Computed values

CrNiP (P-62m, no. 189), S_P (9-fold site), 1 out of 9
functional: r²SCAN
a-axis length: 5.967 Å
lattice constant c: 3.498 Å
⟨dNN⟩ (dopant site, 9-fold coordination): 2.367 Å
change in cell volume per atom: 0.363 %

MgLaAg (P-62m, no. 189), Ni_Ag (6-fold site), 1 out of 9
functional: r²SCAN
a-axis length: 7.870 Å
lattice constant c: 4.338 Å
⟨dNN⟩ (dopant site, 6-fold coordination): 2.776 Å
change in cell volume per atom: -1.512 %

InGa2Al4N7 (R3m, no. 160), S_N (site 5 of 7), 1 out of 21
functional: r²SCAN
a-axis length: 3.187 Å
lattice constant c: 55.89 Å
⟨dNN⟩ (dopant site, 4-fold coordination): 2.353 Å
change in cell volume per atom: 2.784 %

inverse Heusler Fe2CoAl, Ge_Al, 1 out of 8
functional: GGA-PBEsol
a-axis length: 5.624 Å
⟨dNN⟩ (dopant site, 8-fold coordination): 2.421 Å
change in cell volume per atom: -0.130 %